Simulation summary

Crystal & Symmetry & System & Functional & Remark & Result \\
\hline
(2×1)-O/W(110) with 1/2 ML of O at 3-fold sites & - & tetrakis(dimethylamido)hafnium adsorbed, 1.13 nm² cell & transition-state theory on r2SCAN+rVV10 & not checked against measurements; the adsorbed molecule has a nearly broken bond & Arrhenius parameter E_a of molecular desorption at 250 °C 2.90 eV; log10 of the pre-exponential for desorption of the adsorbed molecule without reaction, in s⁻¹, at 250 °C 24.1; decadic logarithm of the molecular desorption rate constant in s⁻¹ at 150 °C -10.5; decadic logarithm of the molecular desorption rate constant in s⁻¹ at 250 °C -3.9; decadic logarithm of the molecular desorption rate constant in s⁻¹ at 350 °C 0.6; decadic logarithm of the molecular desorption rate constant in s⁻¹ at 450 °C 3.8 \\
gaseous PtOF2⁻ & - & doublet, anion of: difluorooxoplatinum & PBE0-D3(BJ)//ωB97X-D3(BJ) & - & ΔE_elec (quartet − doublet) 0.36 eV \\
Si-O scission by OH⁻ (aqueous, HSQ cluster model SiH3-OSiH3) & - & 3 further explicit waters, etchant at 1 mol/L, associative path & DLPNO-CCSD(T)/CBS//B3LYP-D4 plus ωB97M-V/SMD solvation & this method missed its lab check; in ωB97M-V/SMD it lies below a neighboring minimum, so is no barrier from that side & G(TS1) − G(separated reactants) for Si–O bond formation with H transfer at 25 °C 38.3 kJ/mol \\
H⁻ formation from gaseous CaH2 by electron-induced ion-pair dissociation, leaving CaH⁺ & - & - & B2GP-PLYP-D3(BJ)//ωB97X-D3(BJ) & not checked against measurements & 0 K thermochemical threshold energy 7.56 eV \\
RP-type layered perovskite Sr5Ti4O13 & - & (001) film at 0% biaxial strain, space group Ccce, the ideal Ruddlesden-Popper cell's axes a ≤ b & PBEsol on r2SCAN+rVV10 geometries & this method missed its lab check & electronic contribution to the permittivity along a 5.88; high-frequency dielectric constant along b 5.88; clamped-ion dielectric constant in the c direction 5.67 \\
gaseous PbBr2 in the saturated vapor over solid PbBr2 & - & chain structure, space group Pnma, 4 formula units per primitive cell & rev-vdW-DF2 & this method missed its lab check on differences between like compounds; melting and decomposition are ignored; the crystal's vibrations may need more k-points; this functional's sublimation energies depend on the pseudopotentials & equilibrium mole fraction at the temperature corresponding to a vapor pressure of 1 mmHg 0.99 \\
amorphous oxide of In and Zn in the atomic ratio 1:3 & - & O atom (of a hydroxyl; neighbours Zn at 2.03 Å (which has 4 O), Zn at 2.04 Å (4 O), Zn at 2.09 Å (4 O); H at 1.003 Å; 1.0 Å from the defect) at interstitial H (charge +1; as a hydroxyl; nearest metals Zn at 2.3 Å, Zn at 2.4 Å, Zn at 2.4 Å, Zn at 2.6 Å and Zn at 2.6 Å), 1 eV broadening, energy scale calibrated to ZnO's measured peak & LAK with a full core hole on r2SCAN geometries & such values missed their lab check; a learned potential made the glass & O K-edge XANES onset energy at σ = 0.25 Mb 533.75 eV; E_centroid (O K-edge XAS, 528–548 eV) 539.51 eV; energy of the sole O K-edge XANES peak 539.1 eV \\
monoclinic hafnium zirconate (HfZrO4) & Pc & pair made of a vacant O site and Al substituting for Zr, polar orthorhombic phase, Hf and Zr in alternate (001) planes, charge +1, on the O site with 2 Zr at 2.04 to 2.16 Å and 1 Hf at 2.13 Å & r2SCAN meta-GGA & - & Bader effective charge of an individual O atom at a distance of 3.7 Å from the defect center -1.33 e; Bader effective charge of an individual Hf atom at a distance of 3.9 Å from the defect center 2.65 e; Bader effective charge of an individual O atom at a distance of 4.9 Å from the defect center -1.33 e; average partial charge from Bader analysis of 2 oxygen atoms 5.1 Å away from the defect center -1.33 e; Bader effective charge of an individual Hf atom at a distance of 5.6 Å from the defect center 2.66 e \\
substitutional H at the O site in amorphous HfO2 between two Ru(0001) electrodes & - & 1.0 Å from the electrode's outer plane at interface 1, at a site bonded to 3 Hf + 1 Ru, 10.5×10¹³ per cm² & r2SCAN meta-GGA & one site in one model; the defect moves or rebonds away from this site & Bader electrons gained by the electrode from the defect 0.64; nearest-neighbour distance of the H atom (H–Ru) 1.83 angstrom; Bader charge of the H atom -0.38 e \\
a-Ta2O5 between two TiN(001) contacts (5.2 extra O/nm²) & - & Ta atom (bonded to 6 O at 1.86 to 2.22 Å; 3.5 Å into the amorphous Ta2O5 from the electrode's outer plane) in a stack & LAK ΔSCF on r2SCAN geometries & atoms' shifts narrowly missed their lab check; one small model of the interface; the shift's zero is unsure by a few tenths of an eV & ΔE_B(Ta 4f) relative to the a-Ta2O5 average taken 3–5.5 Å from the metal electrode -0.41 eV \\
B2H6 adsorbate on NH2/NH-terminated β-Si3N4(0001) (6.0 NH2 nm⁻², 6.0 NH nm⁻²) & - & coverage 0.67 per nm², intact & r2SCAN+rVV10 & not checked against measurements & adsorption energy, defined as E(adsorbate/surface) − E(surface) − E(free adsorbate) -0.33 eV \\
AlH(CH3)2 adsorbed on Al-terminated γ-TiAl(110) & - & - & RPBE//rev-vdW-DF2 & the same calculation in rev-vdW-DF2 missed its lab check on binding energies & adsorption free energy in the harmonic approximation at 200 °C and 10 Pa 0.51 eV; adsorption free energy in the harmonic approximation at 300 °C and 10 Pa 0.78 eV; adsorption free energy in the harmonic approximation at 400 °C and 10 Pa 1.06 eV \\
surface reaction AlH(CH3)2Cl(ads) + ScCl2(ads) → Al(CH3)2Cl(ads) + ScHCl2(ads) on Al/Sc-terminated Al3Sc(111) & - & - & harmonic transition-state theory on RPBE//rev-vdW-DF2 & the barrier may be too low, as DFT didn't follow the whole path & log10 of the reverse reaction rate per site in s⁻¹ at unit coverages and 300 °C 11.5 \\
solid Sn(C8H14NS2)2(Me)2 (C8H14NS2 has SMILES CN(C(=S)[S-])C1CCCCC1) & - & molecular crystal, space group Pnma, 4 formula units per primitive cell & r2SCAN+rVV10//rev-vdW-DF2 & the same calculation in rev-vdW-DF2 missed its lab check on differences between like compounds & electronic sublimation energy (no vibrational corrections) 191.7 kJ/mol; heat of sublimation at 298 K (approximated as static energy − 2RT) 186.7 kJ/mol \\
Al2O3 layer on the (0001) surface of Al0.25Ga0.75N & - & Ga atom (bonded to 3 N at 1.97 to 2.01 Å; 1.9 Å from the defect's centre; 5.9 Å into the Al0.25Ga0.75N from the interface at the Ga face (0001) of Al0.25Ga0.75N) at an N vacancy (charge 0; spin moment 1 μB; 6.1 Å into the Al0.25Ga0.75N from the interface at the N face (000-1) of Al0.25Ga0.75N) in a stack & r2SCAN ΔSCF on HSE06 geometries & atoms' shifts narrowly missed their lab check; one small model of the interface; the glass has partly ordered; the mean of any spin-split line & shift in the gallium 2p core-electron binding energy from its mean inside the pristine Al0.25Ga0.75N -0.42 eV \\
cubic platinum (Pt) & Fm-3m & diffusion of interstitial Cl & r2SCAN meta-GGA & not checked against measurements; run without spin, though r2SCAN would give the crystal moments; the small cell strains the interstitial, raising its energy; the small cell strains the saddle, raising its energy & migration energy for three-dimensional diffusion excluding zero-point energy 1.01 eV; ZPE-corrected migration barrier for 3D diffusion 0.98 eV \\
dissociation of FeBr2 into FeBr and Br in the gas phase & - & - & ωB97M-V//ωB97X-D3(BJ) & not checked against measurements; a ground state's spin is unsure & D_0 4.12 eV \\
a-In–Ga–Zn–O with cation ratio In:Ga:Zn = 1:2:1 & - & O atom (neighbours Ga at 1.84 Å (which has 4 O), Ga at 1.86 Å (4 O), Zn at 1.89 Å (4 O); 2.48 Å from the defect) at an O vacancy (charge +2; the missing O was bonded to 3 Ga; nearest metals Ga at 2.5 Å, Ga at 2.7 Å, Ga at 3.3 Å, Zn at 3.3 Å and Zn at 3.4 Å), 1 eV broadening, energy scale calibrated to ZnO's measured peak & LAK with a full core hole on r2SCAN geometries & such values missed their lab check; a learned potential made the glass; includes a lasting rearrangement of the glass & O K-edge XANES onset energy at σ = 0.25 Mb 532.73 eV; E_centroid (O K-edge XAS, 528–548 eV) 538.77 eV; O K-edge XAS peak position (1st of 3 peaks) 536.2 eV; energy of the 2nd of 3 peaks in the O K-edge XANES 538.3 eV; photon energy at the 3rd of 3 O K-edge absorption maxima 543.7 eV \\
wurtzite GaN & P63mc & Ga on N's site, charge +1, spin 3/2, about C3v symmetry, nucleus: N with 4 Ga at 1.92 to 1.96 Å, 3.26 Å from the atom with the most spin, mean of 9 alike & r2SCAN on HSE06 geometries & in a test radical the isotropic part was over 25% off the all-electron value & isotropic hyperfine parameter A_iso of ¹⁴N 5.96 MHz; dipolar hyperfine coupling T of ¹⁴N (A∥ = A_iso + 2T) 1.38 MHz \\
Br⁻ formation from gaseous GeBrI2 by electron-induced ion-pair dissociation, leaving GeI2⁺ & - & - & r2SCAN-D4//ωB97X-D3(BJ) & not checked against measurements & 0 K thermochemical threshold energy 7.35 eV \\
polar orthorhombic (Pca21) Hf0.5Zr0.5O2 with Mg on 3.12% of the cation sites and compensating vacancies on 1.56% of the O sites & - & stress-free, one quasi-random Zr16Hf15MgO63 cell, uniform polarization reversal with oxygen crossing the cation planes, through Pbcm & r2SCAN+rVV10 & - & mean anion displacement between the two polarization states, relative to the cations 0.703 angstrom; average dynamical charge per anion along the switching path -2.00 e \\
the product complex of the gas-phase ligand exchange SiF4 + AlH(CH3)2 → SiHF3 + Al(CH3)2F & - & singlet & ωB97X-D3(BJ) & - & Si–F distance (bond broken in the reaction) 2.32 angstrom; MBO of the Si–F bond that breaks in the reaction 0.21; Al–H distance (bond broken in the reaction) 3.53 angstrom; MBO of the Al–H bond that breaks in the reaction 0.00; r_Si–H (bond formed during the reaction) 1.45 angstrom; silicon-hydrogen bond order from Mayer analysis for the bond that the reaction forms 0.97 \\
otherwise H-covered Si(110) & - & reaction AsH2C(CH3)3(g) → AsHC(CH3)3* + H* (dissociative adsorption) at two top atoms that surface each other across a trough (bare Si and bare Si), 1.25 nm² cell & r2SCAN+rVV10 & - & ΔZPE of reaction (separated reactants → product) 0.02 eV \\
a-HfO2 (6.7 OH/nm²) & - & reaction O-H* + Hf(MeCp)2Me(OMe) → O-Hf(MeCp)2Me* + MeOH (Hf(MeCp)2Me(OMe) = methoxo(methyl)bis(methylcyclopentadienyl)hafnium), 1.19 nm² cell & optB88-vdW//r2SCAN+rVV10 & r2SCAN+rVV10 missed its lab check on barriers; a lower path may exist; one patch of a glass that a learned potential made & ΔE‡ (from the adsorbed state) 0.94 eV; E_TS − E(separated reactants) -0.77 eV \\